Ziman's formula (on r²SCAN's electron-phonon coupling, with PBEsol's spin-orbit correction) run on BaPt3Zn2 (Cmmm, #65) finished: rise of the phonon-limited resistivity with temperature at 300 K in r2SCAN, with any correction for spin-orbit coupling = 0.342 % per K
r²SCAN with the gap of HSE06, with independent particles run on Mg5Ag2Sb4 (P-42m) finished: film's extinction coefficient k at 365 nm = 2.42, film's refractive index n at 365 nm = 4.52